## 4H-carborundum, P-for-C substitution complexed with a Cl-for-C substitution, 4H polytype, charge -1, spin 1/2, on the hexagonal site of C and the quasi-cubic site of C, about C1 symmetry, nucleus: Si with 4 C at 1.88 to 1.89 Å, 2.68 Å from the atom with the most spin
PBEsol on HSE06 geometries results
remark: probably depends on the cell's size
spin density integrated over the atom's Voronoi cell: 0.046 electrons

## *Al(CH3)2 + *NiCl2 → *Al(CH3)2Cl + *NiCl on Al-terminated Ni2Al3(10-11)
harmonic transition-state theory on r2SCAN+rVV10//rev-vdW-DF2 results
remark: the same calculation in rev-vdW-DF2 missed its lab check on barriers; the saddle is only one stage's, and another may be higher; DFT didn't follow the whole path
log10 of the site-normalized forward rate constant in s⁻¹ at unit coverages, 200 °C: 9.5
log10 of the site-normalized forward rate constant in s⁻¹ at unit coverages, 300 °C: 9.9
log10 of the site-normalized forward rate constant in s⁻¹ at unit coverages, 400 °C: 10.2
300 °C reverse rate constant per site at unit coverages, log10(k/s⁻¹): 10.4